The (100) surface of RbCa2Cl5 (Immm) (8.4 Å film) was studied in HSE12, where its E_vac − E_VBM equals 7.80 eV.
MgTi2C (R3m) was studied in PBEsol, where its N(E) within ~0.2 eV of EF equals 0.693 states/eV per atom, its ⟨vF⟩ equals 2.698 10⁵ m/s, its isotropic shear modulus μ (Hill approximation) equals 35.61 GPa, its Young's modulus E in the Hill approximation equals 95.64 GPa, its elastic stiffness constant C11 equals 229.5 GPa and its elastic stiffness constant C12 equals 77.70 GPa.